Computed values

formula & space group & theory & remark & result \\
\hline
K5CuAs2 & #166 & r2SCAN+rVV10 & - & mean electron effective mass 0.25 m_e \\
Sc2Ni2Zn & #127 & DFT-r2SCAN & - & mean Bader charge (Sc) 1.51 e; mean Bader charge (Ni) -1.24 e; mean Bader charge (Zn) -0.54 e \\
Sn3Ge & #115 & DFT-r2SCAN & - & states at the Fermi level per eV per atom of its element (Sn 5s) 0.005; states at the Fermi level per eV per atom of its element (Sn 5p) 0.036; states at the Fermi level per eV per atom of its element (Ge 4s) 0.011; states at the Fermi level per eV per atom of its element (Ge 4p) 0.034 \\
YIrGe2 & #71 & DFT-r2SCAN & metallic, and in good metals electrons carry most of the heat & bulk over shear modulus 2.21; longitudinal sound speed 4.79 km/s; transverse sound speed 2.54 km/s; mean sound speed 2.84 km/s; Debye temperature 317 K; minimum lattice thermal conductivity 0.77 W/(m K) \\